First-principles data

formula & space group & method & result \\
\hline
MgTi5Al2 & Cmmm & GGA-PBEsol & longitudinal speed of sound in a polycrystal 6.629 km/s; transverse speed of sound in a polycrystal 3.616 km/s; elastic Debye temperature 470.5 K \\
HfCdN$_{2}$ & R-3m & HSE & calculated band gap 2.84 eV \\
RbCsMgBrCl3 & I4mm & HSE06+BSE & binding energy of the lowest direct exciton 0.915 eV; energy of the lowest bright exciton 4.947 eV; refractive index at 589 nm with excitons 1.814 \\
K$_{2}$H$_{2}$Te & C2/c & GGA-PBEsol & lowest optical phonon at the zone centre (negative if imaginary) -85.58 cm⁻¹; mean electronic relative permittivity 3.657; long-wavelength refractive index (mean over directions) 1.912 \\